ordered Cd0.25Zn0.75O (Pmn2_1) by r2SCAN+rVV10 => enthalpy of formation -1.54 eV/atom
Ag2Os2Cr3 (I4/mmm) by r2SCAN meta-GGA => enthalpy of formation 0.22 eV/atom